crystal, space group, system, method, result
AlGaP2(11-20) surface, R3m, 7.8 Å thin film, DFT-PBE, mean distance to the nearest neighbour 2.352 Å; distance between the film's outermost nuclei 6.257 Å; shortest distance between two atoms 2.340 Å
Ge5Si, R3, "silicon-site indium (InSi) (site 2 of 2), 1 in every 4 substituted", DFT-PBE, calculated gap between filled and empty levels 0.000 eV